First-principles data

Task: estimate the PBEsol result for a Pd6ZnIn5(0 1 0) slab (C2/m, monoclinic) (6.8 Å slab).
Answer: γ_surf 0.91 J m⁻²

Task: estimate the MGGAC result for a sheet of Cu2SnCl6 (R-3) (2 layers) (remark: doubtful: the run may have ended in a false, metastable or unconverged electronic or spin state).
Answer: conduction band minimum below the vacuum level 4.61 eV

Q: What does r2SCAN give for a neutral oxygen interstitial in Ca6Al2O (C2/m, monoclinic) (supercell of 36 atoms)?
A: The largest atomic shift in the host crystal is 0.165 Å.

Task: estimate the r2SCAN result for the (110) surface of Zr3S (I-4) (15.2 Å film).
Answer: density of electronic states g(E) within roughly 0.2 eV on either side of the Fermi level 0.827 states/eV per atom

Task: estimate the r²SCAN+SOC result for a two-dimensional crystal of Ta3Mo3S5NSe6 (intermediate pair configuration) (remark: doubtful).
Answer: workfunction 5.90 eV

Task: estimate the r2SCAN result for ScPd7As2 (I4/mmm, tetragonal).
Answer: lattice parameter a 4.029 Å, cell parameter along the c axis 20.09 Å, density 9.568 g/cc, mean nearest-neighbour (NN) spacing 2.572 Å and shortest interatomic distance d_min 2.491 Å

Q: What does TM give for AuAsTe (C2/m, monoclinic)?
A: The density of electronic states g(E) within roughly 0.2 eV on either side of the Fermi level is 0.275 states/eV per atom.

Task: estimate the PET-OMat-S (machine-learned potential) result for Ni8Sn2Sb (Immm, orthorhombic) (remark: without LO-TO splitting).
Answer: highest-frequency Γ mode without LO–TO splitting 253 cm⁻¹

Q: What does HSE06 give for a lanthanum dopant on a barium site in BaPt3Cu2 (P6/mmm, hexagonal) (1 of 6 replaced)?
A: The substitutional energy is -1.27 eV.

Q: What does r2SCAN give for an Au2PdSn(1 0 0) slab (I-4m2, tetragonal) (6.1 Å slab) (remark: doubtful)?
A: The density of electronic states g(E) within roughly 0.2 eV on either side of the Fermi level is 0.395 states/eV per atom.

Q: What does HSE06 give for a CsCoF3(11-20) slab (P6_3/mmc, hexagonal) (12.5 Å slab) (remark: doubtful: the run may have ended in a false, metastable or unconverged electronic or spin state)?
A: The ionisation energy is 5.78 eV.

Q: What does SOGGA give for InSnSb (P6_3mc, hexagonal)?
A: The density of electronic states g(E) within roughly 0.2 eV on either side of the Fermi level is 0.425 states/eV per atom.